Calculated properties

ordered Mg₂SI₁.₅Br₀.₅ (space group Cm), in the unit cell of Mg₄Se₂I₃Br by HSE06+D3(BJ) -> theoretical bandgap 3.45 eV
ordered In₀.₅Ga₀.₂₅Al₀.₂₅N (space group Amm2), +0.5% uniaxial strain parallel to [100] by DFT (r2SCAN) -> theoretical bandgap 1.09 eV
BaPbSeTe (space group R3m) by DFT (LDA) -> theoretical bandgap 1.56 eV
IrCoZn₂ (space group P4/mmm) by DFT-PBEsol (remark: doubtful: it relaxed to a cell whose proportions differ from the given one's by over 8%) -> theoretical bandgap 0.00 eV
YScCu2O4 (space group P-3m1), -3.6% biaxial strain in the (0001) plane, other dimensions held by PBEsol+U -> theoretical bandgap 2.74 eV
Pt₂Ni₃Pb₄ (space group P3m1), at p = 9 GPa by HSEsol -> theoretical bandgap 0.00 eV
KBaAs (space group P-62m) by DFT (r2SCAN) -> theoretical bandgap 0.96 eV
CaIr2In2 (space group I4/mmm), started as I4/mmm by DFT (LDA) -> theoretical bandgap 0.00 eV
C4HAs5 (space group P21/c) by PBEsol+D3(BJ) -> theoretical bandgap 0.53 eV
hexagonal Gd₂O₃ (space group P-3m1) by PBEsol+SOC -> theoretical bandgap 2.90 eV; vs experiment: Gd2O3 (Ia-3): band gap 5.2 eV
SiBi4Te7 (space group P-3m1), +0.75% biaxial strain in the (0001) plane by r²SCAN+rVV10 -> theoretical bandgap 0.69 eV
AuCl3 (space group P21/c) by DFT (r2SCAN) -> theoretical bandgap 1.39 eV
monoclinic AlNbO₄, +1.5% uniaxial strain parallel to [010] by DD-PBE0 -> theoretical bandgap 6.00 eV
Ca₂TaO₃ (space group Immm), at p = 12 GPa by mBEEF -> theoretical bandgap 0.00 eV
TaRe₂S₃Se₃ (space group Cm) by r²SCAN+D3(BJ) -> theoretical bandgap 0.00 eV
C15 NbCo₂ (space group Fd-3m), uniaxial ε_[111] = -3.6%, ε⊥ = 0 by hybrid DFT (HSE06) -> theoretical bandgap 0.00 eV; vs experiment: unstrained NbCo2 (MgCu2 type, Fd-3m): band gap 0 eV (a metal, no gap)